## Al(dmap) adsorbed on Al/Ni-terminated NiAl(110) precovered with 3.2 Al(CH3) per nm², 0.94 nm² cell, dmap: 1-dimethylamino-2-propoxide
rev-vdW-DF2 results
shortest bond from adsorbate Al to surface Ni: 2.36 Å
shortest bond from adsorbate Al to surface Al: 2.70 Å
shortest bond from adsorbate O to surface Al: 2.02 Å
longest C-C bond length within the adsorbate: 1.52 Å
Al-O bond length within the adsorbate: 1.86 Å
C-O bond length within the adsorbate: 1.44 Å